Computed values

formula  symmetry  measured  functional  enthalpy of formation [eV atom⁻¹]
triclinic Cs2AgBiF11  P1  -  r2SCAN+rVV10  -2.06
nickelphosphide (Ni3P)  -  formation enthalpy -52.57 kcal/mol (298 K)  DFT-r2SCAN  -0.44
monoclinic TlAsO2  C2/c  -  HSE06+D3  -0.97
tetragonal Ni3Ge  I4/mmm  Ni3Ge (Pm-3m): formation enthalpy -117 kJ/mol, or -0.303 eV/atom  DFT-r2SCAN  -0.20